- CuZn₂AlS₄ (space group I-42m, no. 121): r2SCAN+rVV10 with independent particles and HSE06's gap, at 589 nm refractive-index anisotropy Δn at 589 nm (when below the direct energy gap) 0.007, index of refraction at λ = 589 nm (if hν is below the direct bandgap) 2.42
- InNb₃O₉ (space group P2₁/m, no. 11): r²SCAN volume 12.0 Å³ per atom